Simulation summary

We ran PBEsol on Ge3Hf4Ni4Sn in No. 215 and found that its longitudinal wave velocity of the polycrystalline aggregate is 5.046 km s⁻¹, its transverse sound velocity vt of the polycrystalline aggregate is 2.882 km s⁻¹ and its Debye temperature from elastic wave velocities is 373.2 K.
When CuAu-I ordered InGaAs2 in P-4m2 is calculated with PBEsol, the bulk modulus B0 is 61 GPa.